DFT-LDA run on CsCl-type YZn finished: near-Fermi-level density of states (DOS, window half-width ≈ 0.4 eV) = 0.935 states/eV per atom
DFT (PBEsol) run on palladium, neutral interstitial O atom, simulation box of 27 atoms (remark: doubtful) finished: near-Fermi-level density of states (DOS, window half-width ≈ 0.4 eV) = 1.546 states/eV per atom
r2SCAN+SOC run on LaCu2In in Fm-3m, Pt substituting for Cu, 1 in 16 finished: near-Fermi-level density of states (DOS, window half-width ≈ 0.4 eV) = 0.433 states/eV per atom
DFT-LDA run on Ni6Cu2AgIn3 in P-6m2, No. 187 finished: near-Fermi-level density of states (DOS, window half-width ≈ 0.4 eV) = 0.733 states/eV per atom